According to HSE06, a neutral O interstitial defect (Oᵢ) in MoIr₂Al₈ (Immm, no. 71) (44 atoms per supercell) has a near-Fermi-level density of states (DOS, window half-width ≈ 0.4 eV) of 0.171 states/eV per atom.
At the PBEsol level, a neutral W-on-Nb antisite (site 3 of 3) in TaNb3W2C3 (P3m1) (36-atom cell, from the pure elements) shows an E_form of 0.69 eV.
According to r2SCAN, the (001) facet of Hf₂Mo₂C₃ (C2/m, no. 12) (d_slab = 15.6 Å) has a surface energy σ of 2.38 J/m².
At the r2SCAN level, the (110) surface of TiFeCoSn (F-43m) (8.5 Å film) (remark: doubtful) shows a surface energy σ of 1.64 J/m².
At the r2SCAN level, SrPdRhGe₂ (I-4m2, no. 119) shows a near-Fermi-level density of states (DOS, window half-width ≈ 0.4 eV) of 0.576 states/eV per atom.
At the r2SCAN+SOC level, a neutral As monovacancy (VAs) in Sc₈As₃Te₄S (R-3m, no. 166) (32-atom cell, μ_i = μ_i(pure element)) (remark: doubtful: it includes the strain energy of another functional's geometry) shows an E_form of 4.33 eV.
According to optB86b-vdW, MgSc₂Au₂ (P4/mbm, no. 127) has a near-Fermi-level density of states (DOS, window half-width ≈ 0.2 eV) of 0.863 states/eV per atom.
At the rVV10 level, a sheet of ordered Hf₀.₆Ti₀.₄Se₂ (C2/m, no. 12) (2-layer slab) shows a calculated energy band gap of 0.00 eV.
At the HSE06 level, the (001) facet of Na₄SnSe₄ (P-42₁c, no. 114) (d_slab = 10.9 Å) shows an ionization potential of 6.30 eV.
According to MACE-MPA-0+D3(BJ) (machine-learned potential), ordered Rb₂Se₀.₅Te₀.₅ (R-3m, no. 166) has an average volume per atom of 46.5 Å3/atom.
At the HISS level, the (110) facet of Rb₂KCoH₆ (Fm-3m, no. 225) (d_slab = 11.7 Å) shows a calculated energy band gap of 3.86 eV.
According to r2SCAN, Rh4Ni3Ge (I4/mmm) (remark: doubtful) has a heat of formation of -0.10 eV per atom.